First-principles data

Formula & System & Method & Remark & Result \\
\hline
gallium zinc oxide (amorphous, 2 Ga per 1 Zn) & Ga atom (bonded to 4 O at 1.79 to 1.90 Å), pristine structure from quench run 1 & r²SCAN & such values missed their lab check; a learned potential made the glass & C_Q (e²qQ/h) of ⁷¹Ga -20.2 MHz; electric field gradient asymmetry parameter 0.82 \\
amorphous Si2N2O with 1.7 NH2, 3.4 OH and 3.4 NH per nm² & reaction N-H* + Ru(tmm)(CO)3 → N-Ru(CO)3(tmm·H)* (Ru(tmm)(CO)3 = tricarbonyl(trimethylenemethane)ruthenium), 1.18 nm² cell & r2SCAN+rVV10 & not checked against measurements; its edge-sharing tetrahedra may be unusually reactive; one patch of a glass that a learned potential made; the slab has a lower form & reaction energy before product desorption, relative to the separated reactants 0.14 eV \\
Sc vacancy on Al/Sc-terminated C15 Al2Sc(110) & unreconstructed surface, lowest-energy termination & RPBE & the same calculation in r2SCAN missed its lab check on pure metals' adatoms; this ideal face wouldn't be stable in equilibrium & energy barrier to migration parallel to [$\bar{1}$10] 0.97 eV; Arrhenius activation energy for diffusion (formation + migration) in direction [$\bar{1}$10], stoichiometric material at 300 °C 1.38 eV \\
uncovered GaAs(110) substrate & recoil ejection of As from the surface, outermost As atom with 3 As-Ga bonds to the surface, recoil along the outward surface normal, 1.35 nm² cell, 0 K & r2SCAN+rVV10 on r2SCAN geometries & not checked against measurements & ΔE for removal of neutral As to infinity (all atoms frozen) 5.92 eV \\
amorphous oxide with a metal composition of In:Ga:Zn = 2:2:1 & In atom (neighbours O at 2.10, 2.14, 2.15 and 2.18 Å; H at 1.98 Å; nearest metal Ga at 3.21 Å; 1.98 Å from the defect) at interstitial H (charge -1; as H on metal; nearest metals In at 2.0 Å, Ga at 2.1 Å, In at 2.2 Å, Ga at 2.6 Å and Ga at 3.0 Å) & LAK on r2SCAN geometries & such values missed their lab check, which had only other elements; a learned potential made the glass; usually not the lowest form at this charge & ¹¹⁵In C_Q 165 MHz; electric field gradient asymmetry parameter 0.76 \\
β-Si3N4(0001) with 6.0 NH2 and 6.0 NH per nm² & reaction N-Zr(NMe2)3* + NH3 → N-Zr(NH2)(NMe2)2* + HNMe2 (co-reactant's ligand exchange; following N-H* + Zr(NMe2)4 → N-Zr(NMe2)3* + HNMe2; the grafted Zr is bonded to one NH and one NH2 of the surface), 1.50 nm² cell & r2SCAN+rVV10 & this method missed its lab check on barriers; the saddle covers only part of the step & transition-state energy relative to the adsorbed state 0.95 eV; transition-state energy relative to the separated reactants 0.25 eV; barrier for the back reaction of the adsorbed products 0.71 eV \\
reaction RuCp2(g) + 9 O2(g) → Ru(s) + 8 CO2(g) + 2 CO(g) + 5 H2(g) & - & ωB97M(2) with measured sublimation enthalpies & the same calculation in ωB97M-V missed its lab check & ΔH$_{rxn}$(298 K) -36.20 eV \\
the gas-phase reaction ZnMe(OCH2CF3) → ZnMe + OCH2CF3 & - & ωB97M-V//PBE0-D3(BJ) & not checked against measurements & bond dissociation enthalpy, ΔH_298 387.1 kJ mol⁻¹; Gibbs energy change on reaction at 298 K and 1 bar 341 kJ mol⁻¹; Gibbs energy change on reaction at 500 K and 1 bar 306 kJ mol⁻¹; Gibbs energy change on reaction at 700 K and 1 bar 272 kJ mol⁻¹ \\